Computed values

[PBEsol+DMFT at 600 K, paramagnetic] hexagonal IrRhCr2 (space group P63/mmc), kelvin: 600: DMFT-calculated electronic gap of the paramagnet = 0.0 eV